First-principles data

Q: What does HSE12s give for Ca1 Cu1 Sb1 Sr1 (I-4m2, tetragonal)?
A: The theoretical band gap is 0.25 eV.

Q: What does r2SCAN meta-GGA give for a neutral B interstitial defect in Ag5 O6 Pb2 (P-31m, trigonal) (26-atom host supercell, chemical potentials taken from the elemental phases)?
A: The formation energy is -3.49 eV.

Q: What does HSE06 hybrid DFT give for Ag1 Cr4 Te8 Zn1 (F-43m, cubic) (remark: doubtful: it includes the strain energy of another functional's geometry)?
A: The formation energy is -0.49 eV/atom.

Q: What does r2SCAN meta-GGA give for Ga1 Hf6 P2 (P-62m, hexagonal)?
A: The formation energy is -0.83 eV/atom.